Computed values

Q: What does r²SCAN give for O_i in a-In-Ga-O (In:Ga = 2:1) (at a site where it rests at charge 0 as a peroxide ion, with O bonded to Ga at 1.98 Å, In at 2.30 Å, In at 2.32 Å, and O bonded to Ga at 2.13 Å, In at 2.13 Å) (remark: a learned potential made the glass; not checked against measurements, and a related check on crystals missed; a single hole may be bound too weakly; one site in one model)?
A: The effective correlation energy U is -0.57 eV.